First-principles data

Calculations on a free-standing (111) film of 4 cation layers cut from polar orthorhombic (Pca21) HfO2 (polar axis c, with 1 × (OH⁻ added on the positive face and H⁺ added on the negative face) per 45 Å² cell) with r²SCAN on r²SCAN+rVV10 geometries (remark: not checked against measurements; sensitive to the arrangement of H) yield an electron potential energy in vacuum outside the positive polar surface minus that outside the negative one of 0.43 eV.
Calculations on an ordered monolayer of the thiol C11H22S (R-SH → RS* + ½ H2, R = undec-10-enyl) on bare Ru(0001) (3.97 molecules per nm², 1 per cell) with rev-vdW-DF2 yield a tail gauche bond count of 0 per cell, a mean number of adsorbate–substrate bonds of 3 per molecule and an average distance from the adsorbate's S to the surface Ru atoms it is bonded to of 2.32 Å.